DFT results

Crystal, Symmetry, Case, Method, Result
Sb3AsO6, P21, pair: As Sb, "PET-MAD, in a cluster expansion on structures that the potential relaxed and DFT didn't", chemical ordering energy from a cluster expansion fitted to a machine-learning potential 12 meV per atom
AuInAl, "R3̄m, rhombohedral", -, DFT (r2SCAN), bulk modulus K 95 GPa